Calculated properties

Crystal & Symmetry & System & Functional & Remark & Result \\
\hline
SnSi3C2Ge2 & Pmm2, orthorhombic & +1% biaxial strain in the (001) plane & r²SCAN & - & mean atomic volume 16.8 Å3/atom \\
SbTaO4 & Cmmm, orthorhombic & - & GGA-PBEsol & - & Hill shear modulus 61.46 GPa; Young's modulus E in the Hill approximation 163.5 GPa; Voigt-Reuss-Hill Poisson ratio ν_VRH 0.330; polycrystalline longitudinal sound velocity 5.669 km/s; polycrystalline transverse sound velocity 2.854 km/s \\
rutile MoO2 & - & at 5 GPa, started as P-421m & r²SCAN & - & magnetic moment per atom 0.67 μB/atom \\
InBi & P4/nmm & - & DFT-LDA & doubtful & mean density of states in a window of roughly ±0.2 eV centred on E_F 0.267 states/eV per atom \\